Simulation summary

(101)-oriented α-cristobalite SiO2 with a single-silanol surface concentration of 4.9 × 10¹⁴ cm⁻², Sb atom (in a molecule with no bond to the surface; bonded to 3 O) of intact adsorbed Sb(OEt)3, θ = 0.61 nm⁻²
functional: r²SCAN ΔSCF on r²SCAN+rVV10 geometries
remark: not checked against measurements
initial-state part of the Sb 3d5/2 shift (relative to Sb bonded to 3 O in gaseous Sb(OEt)3): 0.72 eV